| Compound | System | Theory | Remark | Result |
|---|---|---|---|---|
| theta-Al2O3 | missing O atom adjacent to an interstitial H atom (v_O–H_i), charge 0, spin 1/2, on the O site with 3 Al at a mean 1.79 Å, about Cs symmetry, nucleus: Al with 6 O at 1.85 to 2.00 Å, 3.25 Å from the atom with the most spin, mean of 2 alike | HSE | this charge is never the stable one | ²⁷Al quadrupolar coupling constant 2.89 MHz; asymmetry parameter of the electric-field-gradient (EFG) tensor 0.72; local spin population from Voronoi analysis 0.004 electrons; s-orbital spin population in the atom's PAW sphere 0.002 electrons; p-orbital spin population in the atom's PAW sphere 0.002 electrons; d-orbital spin population in the atom's PAW sphere 0.001 electrons |
| 2H-AlN | Al-site Ga adjacent to a missing N atom (GaAl–VN), charge +2, spin 1/2, about Cs symmetry, nucleus: Al with 4 N at 1.87 to 1.91 Å, 3.02 Å from the atom with the most spin, mean of 2 alike | HSE | the sign means little, as η is near 1 | ²⁷Al quadrupolar coupling constant 2.65 MHz; asymmetry parameter of the electric-field-gradient (EFG) tensor 0.96 |